Calculated properties

greenockite (CdS), point defect Sb$_{S}$, site fraction 1/18 by PBE+D3(BJ) → largest spin moment on one atom 0.196 μB
WMoSTe3 in P-3m1, neutral W vacancy, 36-atom cell by rev-vdW-DF2 → largest spin moment on one atom 0.000 μB
GeSi$_2$N$_4$ in Pm, point defect Vac$_{Ge}^{0}$ (site 1 of 2), calculated in a cell of 28 atoms by PBEsol (remark: doubtful) → largest spin moment on one atom 0.620 μB
CsNiCl$_3$ in P6$_3$/mmc by PBEsol → largest spin moment on one atom 1.439 μB; vs measured: ordered moment 1 μB (hexagonal, for Ni, 1.6 K)